[transition-state theory on optB88-vdW//r²SCAN+rVV10] non-crystalline HfO₂ with 6.7 surface OH groups per square nanometer, reaction C3H9OSi* + H* → C3H10OSi at a full inhibitor layer of (diethylamino)trimethylsilane (bound by SiMe3(NEt2) + H* → SiC3H9* + C4H11N; 2.5 per nm²), 1.19 nm² cell (remark: r2SCAN+rVV10 missed its lab check on layers' densities and losses; one patch of a glass that a learned potential made): Arrhenius activation energy Ea,f of the forward step, T = 250 °C = 1.12 eV, lg(k_forward/s⁻¹) at 250 °C = 2.8, log10 kr (reverse reaction, kr in s⁻¹) at 250 °C = 11.5, Arrhenius activation energy of the gaseous product's desorption step, 250 °C = 0.94 eV, log10 k_des (k_des in s⁻¹) for the gaseous product at 250 °C = 9.0
[transition-state theory on rev-vdW-DF2//r²SCAN+rVV10] amorphous Al2O3 with 7.2 OH per nm², reaction C6H15OSi* + H* → C6H16OSi at a full inhibitor layer of butyl(dimethylamino)dimethylsilane (bound by SiMe2(nBu)(NMe2) + H* → SiC6H15* + C2H7N; 2.7 per nm²), 1.11 nm² cell (remark: r2SCAN+rVV10 missed its lab check on layers' densities and losses; one patch of a glass that a learned potential made; the slab has a lower form): Arrhenius activation energy Ea,f of the forward step, T = 250 °C = 0.25 eV, lg(k_forward/s⁻¹) at 250 °C = 10.4, log10 kr (reverse reaction, kr in s⁻¹) at 250 °C = 12.3, Arrhenius activation energy of the gaseous product's desorption step, 250 °C = 0.97 eV, log10 k_des (k_des in s⁻¹) for the gaseous product at 250 °C = 10.1
[transition-state theory on r²SCAN+rVV10] non-crystalline SiO₂ with 4.1 surface OH groups per square nanometer, reaction C5H9O2* + H* → tBuCOOH at a full inhibitor layer of pivalic acid (bound by tBuCOOH + OH* → C5H9O2* + H2O; 2.8 per nm²), 1.45 nm² cell (remark: this method missed its lab check on layers' densities and losses; an approximate top, which may be no true saddle; an unconfirmed saddle; one patch of a glass that a learned potential made; the saddle covers only part of the step; the slab has a lower form; with estimated vibrations): Arrhenius activation energy Ea,f of the forward step, T = 250 °C = 1.26 eV, log₁₀(Af/s⁻¹) at 250 °C = 13.2, lg(k_forward/s⁻¹) at 250 °C = 1.0, log10 kr (reverse reaction, kr in s⁻¹) at 250 °C = 11.6
[transition-state theory on optB88-vdW//r²SCAN+rVV10] W(110) (clean surface), reaction 2 SiC4H11O3* → SiC4H10O3* + C4H10 + SiH2O3* at a full inhibitor layer of butyltrihydroxysilane (bound by Si(nBu)(OH)3 → SiC4H11O3* + ½ H2; 5.4 per nm²), 1.48 nm² cell (remark: r2SCAN+rVV10 missed its lab check on layers' densities and losses; other bonds change too): Arrhenius activation energy Ea,f of the forward step, T = 250 °C = 2.27 eV, lg(k_forward/s⁻¹) at 250 °C = -8.0
[transition-state theory on r²SCAN+rVV10] a-Si₃N₄ with 4.3 NH₂/nm² and 4.3 NH/nm², reaction C5H9O2* + H* → tBuCOOH at a full inhibitor layer of pivalic acid (bound by tBuCOOH + NH2* → C5H9O2* + NH3; 3.4 per nm²), 1.16 nm² cell (remark: this method missed its lab check on layers' densities and losses; a higher saddle may lie on the way; its edge-sharing tetrahedra may be unusually reactive; one patch of a glass that a learned potential made; the slab has a lower form): Arrhenius activation energy Ea,f of the forward step, T = 250 °C = 3.12 eV, log₁₀(Af/s⁻¹) at 250 °C = 13.5, lg(k_forward/s⁻¹) at 250 °C = -16.5, log10 kr (reverse reaction, kr in s⁻¹) at 250 °C = -0.1